Calculated properties

Formula; System; Functional; Remark; Result
bilayer GaSe-structure In2SSe in AbbA BccB stacking with S faces meeting at the interface (Se-In-In-S below, S-In-In-Se above); stacking sequence read from the bottom up, capital letters denote anions; r2SCAN+rVV10; not checked against measurements; "VB maximum position w.r.t. the vacuum above the slab (at 0.11 of the Γ→K segment) -6.056 eV; fraction of the VBM state localized on layer 1 from the bottom 53 %; fraction of the VBM state localized on layer 2 from the bottom 47 %; CBM at Γ vs. vacuum (top surface) -4.366 eV; layer 1 contribution to the CBM (layers counted from the bottom) 45 %; layer 2 contribution to the CBM (layers counted from the bottom) 55 %"
amorphous InGaZnO4 with a surface OH density of 6.9 nm⁻²; "reaction O-H* + InMe2(dmp) → O-InMe(dmp)* + CH4 (first ligand exchange; dmp = 3-dimethylaminopropyl), simulation box cross-sectional area: 1.16 nm2"; rev-vdW-DF2//r2SCAN+rVV10; "not checked against measurements; a bond of the adsorbed molecule has already changed; includes a rearrangement of the surface; one patch of a glass that a learned potential made"; E_ads before reaction (negative = bound) -1.01 eV
non-crystalline In–Ga–Zn oxide with [In]:[Ga]:[Zn] = 2:1:2; O atom (bonded to 1 In and 2 Ga at 1.86 to 2.08 Å), sample 6, generated by quenching, no defect introduced; r2SCAN; "such values missed their lab check; a learned potential made the glass"; "oxygen-17 quadrupolar coupling C_Q 5.57 MHz; EFG tensor asymmetry 0.25"
WO2Cl2* dissociation into WOCl2* and O* on the Si-terminated (112) surface of tetragonal WSi2 with 18.5 preadsorbed W atoms per nm²; slab area 1.24 × 10⁻¹⁴ cm² per cell; harmonic transition-state theory on optB88-vdW//rev-vdW-DF2; "the same calculation in rev-vdW-DF2 missed its lab check on clean surfaces' barriers; the surface itself rearranges; an adsorbed state may be short-lived; it may split as it lands; the barrier may be too high, as the path starts above the reactants' lowest state; the layer is metastable; only an estimate, as no saddle converged; may be too fast, as any rise to the separated fragments isn't counted; further bonds break past the saddle"; "log₁₀ of the forward rate constant k_f (s⁻¹) at 200 °C 0.2; log₁₀ of the forward rate constant k_f (s⁻¹) at 300 °C 2.5; log₁₀ of the forward rate constant k_f (s⁻¹) at 400 °C 4.1"
a-GaZnO (Ga:Zn = 1:1); "O atom (neighbours Ga at 1.83 Å (which has 4 O), Ga at 1.93 Å (4 O), Ga at 1.97 Å (4 O); 2.11 Å from the defect) at an O vacancy (charge +2; the missing O was bonded to 2 Ga and 1 Zn; nearest metals Ga at 1.8 Å, Zn at 2.5 Å, Ga at 2.6 Å, Ga at 2.7 Å and Ga at 3.4 Å)"; LAK with a full core hole on r2SCAN geometries; "such values missed their lab check; a learned potential made the glass; includes a lasting rearrangement of the glass"; "oxygen K-edge absorption threshold shift ΔE relative to the same atom in the absence of the defect 0.48 eV; E_centroid(with defect) − E_centroid(without defect) for the same atom's O K-edge absorption -0.01 eV"
pristine hexagonal La2O3(0001); "C atom (in C2H5S; bonded to 3 H and C) of reacted EtSH (split into C2H5S (on La) and H (on O)), at a coverage of 0.83/nm²"; r2SCAN+rVV10; other products may be lower; "C–H bond length 1.09 Å; C–C bond length 1.52 Å; height relative to the topmost heavy atom of the surface before adsorption 3.8 Å"
gaseous SbCl3(PH3); name: trichloro(phosphine)antimony; binary-encounter-Bethe (BEB) theory on G0W0 levels//ωB97X-D3(BJ); not checked against measurements; electron kinetic energy at the ionisation cross-section peak (E_peak) 62 eV
a-InZnO (In:Zn = 1:1); In atom (bonded to 6 O at 2.08 to 2.47 Å), sample 5, generated by quenching, no defect introduced; r2SCAN; "such values missed their lab check, which had only other elements; a learned potential made the glass"; "C_Q(¹¹⁵In) 232 MHz; EFG tensor asymmetry 0.84"